Simulation summary

Crystal; Symmetry; Case; Functional; Remark; Result
La2Pd2SiGe3; Amm2; -; GGA-PBEsol; -; computed band gap 0.00 eV
In5Sn; No. 155; (10-10) face, t_film = 8.2 Å; HSEsol; -; work function 4.01 eV
FeVO4; No. 74; -; AM05; -; computed gap between filled and empty levels 0.164 eV
Fe3Ir; No. 59; -; WC; -; net moment 0.00 μB/atom
Ba4Sn3TeS12; No. 6; -; GGA-PBEsol; -; volume 25.3 Å³/atom
Ca2Zn3Ge; No. 26; (110) face, t_film = 3.8 Å; DFT-LDA; -; computed band gap 0.00 eV
Ag2ZnSnSTe3; No. 8; point defect As(Te) (site 2 of 2), on 1 of 12 sublattice sites; r²SCAN; -; substitution energy 0.76 eV
Ti2TaGe; P4/mmm; (110) surface, 4.7 Å film; r2SCAN+SOC; -; work function 4.56 eV
WNi2; -; (110)-cut slab, approximately 11 Å thick, {111} in cubic notation, with iron replacing the outermost nickel; r²SCAN; -; "density of states within about 0.2 eV of the Fermi level 0.744 states/eV per atom; spin polarisation near the Fermi level -21.58 %; largest spin moment on one atom 2.589 μB"
Nb3WSi2C6; P3m1; neutral C vacancy (site 5 of 6), 36-atom cell, from the pure elements; rev-vdW-DF2; doubtful: it includes the strain energy of another functional's geometry; defect formation energy 1.12 eV
ScSeS; P21; (100) surface, 3.7 Å film; r²SCAN; -; "mean distance to the nearest neighbour 2.459 Å; distance between the film's outermost nuclei 2.602 Å; shortest distance between two atoms 2.373 Å"
BaHfP2; No. 166; (11-20) face, t_film = 3.9 Å; HSE; -; ionization energy 4.20 eV
TaW3; Immm; (010) surface, 4.5 Å film; r2SCAN+rVV10; -; density of states within about 0.2 eV of the Fermi level 1.128 states/eV per atom
TiRuRhIn; No. 216; (110) face, t_film = 4.4 Å; r2SCAN+SOC; doubtful: it includes the strain energy of another functional's geometry; surface energy 1.83 J/m2
SrAg6Sn2; No. 123; point defect Pb(Ag) (14-fold site), on 1 of 24 sublattice sites; PET-OMAD-S (machine-learned potential); -; substitution energy 0.53 eV
InScAl2O6; No. 8; -; DFT-LDA; -; hole mass (harmonic mean over directions) 2.741 m_e